{"compound": "amorphous-phase InGaZnO4", "system": "O atom (neighbours Ga at 1.87 Å (which has 4 O), Ga at 1.92 Å (5 O), In at 2.09 Å (5 O); 2.91 Å from the defect) at an O vacancy (charge 0; the missing O was bonded to 2 In and 1 Ga; nearest metals In at 1.4 Å, Ga at 1.7 Å, In at 2.2 Å, Ga at 3.7 Å and Ga at 3.7 Å)", "method": "LAK with a full core hole on r2SCAN geometries", "remark": "such values missed their lab check; a learned potential made the glass", "shift in the O K-edge absorption threshold with respect to the same atom without the defect [eV]": -1.08, "O K-edge NEXAFS centroid shift referenced to the same atom without the defect [eV]": -0.10}